r²SCAN+rVV10 predicts that adsorbed SiH₃(NiPr₂) on a bare β-Ga₂O₃ (010) surface (coverage 0.73 per nm², intact) (remark: partly dissociated, with a bond stretched by over 18%; the surface is metastable, as it has a lower form; at best metastable, as a reacted form is lower in r2SCAN+rVV10) has a shortest bond length between an N atom of the adsorbate and an Ga atom of the surface of 2.01 angstrom, a shortest bond length between an H atom of the adsorbate and an Ga atom of the surface of 1.75 angstrom, a shortest bond length between an Si atom of the adsorbate and an O atom of the surface of 1.68 angstrom, a maximum change in Si–N bond length upon adsorption of 0.350 angstrom, a maximum change in Si–H bond length upon adsorption of 0.196 angstrom and a maximum change in C–N bond length upon adsorption of 0.047 angstrom.